First-principles data

1. monoclinic ordered SnSe1.5S0.5 [C2, #5]: r²SCAN+rVV10 (remark: doubtful: it relaxed to a cell whose proportions differ from the given one's by over 8%) mean electron mass 0.23 electron masses
2. rhombohedral Ag1 Cu1 [R-3m, #166], lattice fixed to that of PtCu: r²SCAN+SOC density of states within about 0.2 eV of the Fermi level 0.264 states/eV per atom, mean Fermi velocity 12.93 10⁵ m/s
3. trigonal ordered Sn0.5Ge0.5Pb2 [P3m1, #156]: vdW-DF3-opt2 energy of formation 0.25 eV per atom
4. tetragonal Cu6 Ta1 V1 Zn4 [I4/mmm, #139]: AM05 (remark: doubtful: it includes the strain energy of another functional's geometry) energy of formation -0.03 eV per atom
5. cubic H1 N1 Ti1 [F-43m, #216], shear strain of +3% between the [001] and [110] directions: PBEsol (remark: without LO-TO splitting) top optical phonon 1210 cm⁻¹
6. trigonal Mo4 Nb3 W2 [P-3m1, #164]: rev-vdW-DF2 (remark: doubtful) density of states within about 0.2 eV of the Fermi level 0.559 states/eV per atom
7. hexagonal C1 Hf1 Ru1 W1 [P-6m2, #187]: SevenNet-l3i5 (machine-learned potential) (remark: without LO-TO splitting) top optical phonon 660 cm⁻¹
8. Cu3Au-type VIr3, lattice fixed to that of TiIr3: r2SCAN electron-phonon coupling constant λ 0.333, electrons' mean free path at 300 K 9.916 nm
9. K6OPo2 [P-3m1]: LDA calculated smallest direct gap 1.034 eV
10. GdScO3 [Pnma], +3% uniaxial strain along [100]: LDA+U net moment 1.40 μB per atom
11. tetragonal Co2 Cs1 P2 [I4/mmm, #139]: SevenNet-0 (machine-learned potential) lowest optical phonon at the zone centre (negative if imaginary) 58.05 cm⁻¹
12. monoclinic Se4 Sr1 [C2/c, #15]: HISS (remark: doubtful: this method may have relaxed the cell to another structure than the given one) lowest optical phonon at the zone centre (negative if imaginary) 12.61 cm⁻¹
13. monoclinic Be1 Cd2 Mg1 Te4 [Pm, #6]: PBEsol volume 30.6 Å³ per atom
14. cubic Au1 Cu1 In1 Zr1 [F-43m, #216], lattice fixed to that of ZrIrCuIn: HSE03 calculated band gap 0.00 eV
15. hexagonal Hf2 N1 Sc1 [P63/mmc, #194], lattice fixed to that of Hf2InN: r2SCAN lowest optical phonon at the zone centre (negative if imaginary) 44.33 cm⁻¹
16. cubic Al1 Cl6 Cs2 K1 [Fm-3m, #225]: rev-vdW-DF2 volume 29.9 Å³ per atom
17. trigonal S2 Se2 Sn1 Ta1 [P3m1, #156]: HSE06+D3(BJ) lowest optical phonon at the zone centre (negative if imaginary) -60.20 cm⁻¹
18. tetragonal Ge3 Y4 Zn1 [P4/mmm, #123]: r2SCAN energy of formation -0.64 eV per atom
19. CuHg2AlS4 [I-42m]: r2SCAN hole mass (harmonic mean over directions) 3.489 m_e
20. orthorhombic Ga1 Ge1 La1 Zn2 [Imm2, #44]: PET-MAD-S 1.6 (machine-learned potential) shear modulus (Hill average) 35.34 GPa, Young's modulus (Hill average) 91.03 GPa, Poisson's ratio (Hill average) 0.288, longitudinal speed of sound in a polycrystal 4.107 km/s, transverse speed of sound in a polycrystal 2.241 km/s, elastic Debye temperature 276.7 K
21. hexagonal Ag1 Li1 Na1 Sb1 [P63mc, #186]: PET-OMat-S (machine-learned potential) shear modulus (Hill average) 12.12 GPa, Young's modulus (Hill average) 32.53 GPa, highest zone-centre vibration of the computed cell 314.5 cm⁻¹, Poisson's ratio (Hill average) 0.342, longitudinal speed of sound in a polycrystal 3.244 km/s, transverse speed of sound in a polycrystal 1.589 km/s
22. rhombohedral ordered In0.6Al0.4P0.2Sb0.8 [R3m, #160], (0001) plane strained biaxially by +1%: PBEsol lowest optical phonon at the zone centre (negative if imaginary) 26.95 cm⁻¹
23. CaC2-type yttrium dicarbide, uniaxial strain ε = -2% along [110]: r2SCAN density of states within about 0.2 eV of the Fermi level 0.245 states/eV per atom, mean Fermi velocity 9.502 10⁵ m/s, energy relative to the unstrained cell 3.883 meV/atom, uniaxial stress, positive in tension -4.620 GPa
24. LaAl2Si2 [P-3m1], +2% biaxial strain in the (0001) plane: PET-MAD-S 1.6 (machine-learned potential) (remark: without LO-TO splitting) top optical phonon 339 cm⁻¹
25. Al3PAs2 [P63mc]: PBEsol (remark: without LO-TO splitting) top optical phonon 447 cm⁻¹
26. rhombohedral In7 N3 Sb4 [R3, #146], under 4 GPa: PBEsol lowest optical phonon at the zone centre (negative if imaginary) 33.34 cm⁻¹
27. SrRuZnH6 [R3m]: r²SCAN+D3(BJ)+SOC energy of formation -0.34 eV per atom
28. BaLa2Ca3 [P4/mmm]: HSE06 density of states within about 0.4 eV of the Fermi level 1.132 states/eV per atom, highest zone-centre vibration of the computed cell 159.3 cm⁻¹
29. cubic Ba1 La2 O4 [Fd-3m, #227]: r2SCAN lattice constant a 10.49 Å, density 5.510 g/cm³, mean distance to the nearest neighbour 2.471 Å, mean distance from O to its 4 nearest neighbours 2.487 Å
30. tetragonal N4 Ti4 Zr1 [I4/m, #87], (001) biaxial strain, ε∥ = -4.5%, ε⊥ = 0: GFN1-xTB (tight binding) energy relative to the unstrained cell 68.60 meV/atom, mean in-plane stress, positive in tension -27.06 GPa
31. CdSiP2 [I-42d], +1% uniaxial strain along [100]: N12 lowest optical phonon at the zone centre (negative if imaginary) 70.94 cm⁻¹
32. tetragonal Cs2 F5 Zn1 [P4/mmm, #123], (001) biaxial strain, ε∥ = +2%, ε⊥ = 0: r2SCAN (remark: doubtful: the average over energy may be far from the value at the Fermi level itself, and can even change the other way) density of states within about 0.2 eV of the Fermi level 0.878 states/eV per atom